Within r2SCAN, Tl₂CuZnF₆ (No. 139) is found to have a formation energy of -2.12 eV/atom.
Within r2SCAN, Pd8CuSi2 (Immm) is found to have a formation energy of -0.41 eV/atom.
Within r²SCAN+rVV10, C₁₁H₁₂N₂S (No. 2) is found to have a formation energy of -0.05 eV/atom.
Within r²SCAN+U, BaCeO₂Cl (No. 99) is found to have a formation energy of -3.31 eV/atom.
Ca₄Au₂N (No. 139) was studied in r2SCAN, where its formation energy equals -0.83 eV/atom.
Within r2SCAN, K₂TlF₃ (No. 12) is found to have a formation energy of -2.56 eV/atom.
Within r2SCAN, Ba₂RhIr₃Sb₄ (No. 115) is found to have a formation energy of -0.65 eV/atom.
Within r2SCAN, FeIrCuZn (No. 119) is found to have a formation energy of -0.10 eV/atom.
Within r²SCAN+rVV10, SnOF₂ (No. 29) is found to have a formation energy of -2.31 eV/atom.
Within r2SCAN, MgRh₂P (No. 63) is found to have a formation energy of -0.74 eV/atom.
Within r²SCAN+U, Li2Pb2CuB4O10 (C2/c) is found to have a formation energy of -2.21 eV/atom.
Within r2SCAN, PbLu₂F₈ (No. 12) is found to have a formation energy of -3.90 eV/atom.
Pd₆BiSb (No. 51) was studied in r2SCAN, where its formation energy equals -0.31 eV/atom.
K3ZnF6 (P21/c) was studied in r2SCAN, where its formation energy equals -2.62 eV/atom.
Within r2SCAN, Ca₅ScIn₆ (No. 71) is found to have a formation energy of -0.56 eV/atom.
Within r2SCAN, Li₆OsO₆ (No. 148) is found to have a formation energy of -1.87 eV/atom.